Simulation summary

[OFR2] InCuS2 in Pna21, (010)-oriented surface, 15.5 Å thin film (remark: doubtful: it includes the strain energy of another functional's geometry): surface energy σ = 0.49 J/m2
[RPA@r2SCAN] V3Ni2Ir in C2/m: VIr–VNi mixing energy (P4/mmm endmembers as reference) = -39.20 meV per atom
[WC] Pb4S3Se in Pmmn, (100) surface, 6.3 Å film: electron work function = 4.15 eV
[DFT (r2SCAN)] Sc4Y2Ge3O2 in I4/mmm, silicon at the germanium position (9-fold site), 16.7% Si substitution: a-axis length = 4.256 Å, unit-cell parameter c = 22.85 Å, doped-site bond distance d_avg, averaged over the 9 nearest neighbours = 3.025 Å, atomic volume change ΔΩ/Ω0 = -0.186 %
[DFT (PBEsol)] NiO2, N substituting for O in a sheet, 1 in 24 (remark: doubtful): E_vac − E_VBM = 7.90 eV
[DFT (PBEsol)] ZnZrSc2 in P4/mmm, neutral zirconium-on-zinc antisite, 32-atom host supercell, chemical potentials taken from the elemental phases: E_f = 2.26 eV
[r2SCAN+rVV10] HgNaCsS2 in C2/m, neutral hydrogen interstitial, 30 atoms per supercell: total spin moment ms of the cell = 1 μB, largest atomic spin magnetic moment = 0.258 μB
[EV93] ScSbS3 in P21/m, 2D sheet, 2 layers thick: effective mass of electrons = 0.64 m_0